{"formula": "Fe2CoMn2", "sg": "I4mm", "xc": "DFT (PBEsol)", "enthalpy of formation [eV per atom]": 0.1}
{"formula": "cobalt nickel silicide Co3Ni2Si10", "sg": "Immm", "xc": "MACE-MPA-0 (machine-learned potential)", "enthalpy of formation [eV per atom]": -0.5}
{"formula": "AuGaNI", "sg": "R3m", "xc": "PET-MAD-S 1.6 (machine-learned potential)", "remark": "doubtful: it includes the strain energy of another functional's geometry", "enthalpy of formation [eV per atom]": 0.2}
{"formula": "cobalt zinc oxide CoZnO2", "sg": "P3m1", "xc": "DFT-LDA", "remark": "doubtful: it includes the strain energy of another functional's geometry", "enthalpy of formation [eV per atom]": -1.2}
{"formula": "Ge3HfF10", "sg": "Pmmm", "xc": "SevenNet-0 (machine-learned potential)", "enthalpy of formation [eV per atom]": -2.4}
{"formula": "MgAlSe2I", "sg": "P2/m", "xc": "PET-MAD-S 1.6 (machine-learned potential)", "enthalpy of formation [eV per atom]": -0.9}
{"formula": "Fe-Co-Mn-Ni compound FeCo2MnNi4", "sg": "P-4m2", "xc": "DFT (r2SCAN)", "remark": "doubtful: it includes the strain energy of another functional's geometry", "enthalpy of formation [eV per atom]": -0.1}
{"formula": "Hg6S5Te", "sg": "P3m1", "xc": "DFT (PBE)", "remark": "doubtful", "enthalpy of formation [eV per atom]": -0.2}
{"formula": "Ge7C", "sg": "P-43m", "xc": "DFT (PBEsol)", "enthalpy of formation [eV per atom]": 0.3}
{"formula": "Tl2LaLuS4", "sg": "C2/m", "xc": "DFT (PBE)", "enthalpy of formation [eV per atom]": -1.5}
{"formula": "Al8P7As", "sg": "Pmm2", "xc": "DFT (PBEsol)", "enthalpy of formation [eV per atom]": -0.6}
{"formula": "NaAgClBr", "sg": "R3m", "xc": "DFT (PBEsol)", "enthalpy of formation [eV per atom]": -1.1}